Computed values

Task: estimate the DFT-PBEsol result for Ni at the (11-21)[1-100] symmetric tilt grain boundary in hcp Ru (one solute atom per 0.84 nm²) (remark: the same calculation in r2SCAN missed its lab check).
Answer: E_seg,min (from a bulk Ru substitutional site, negative if bound) -0.42 eV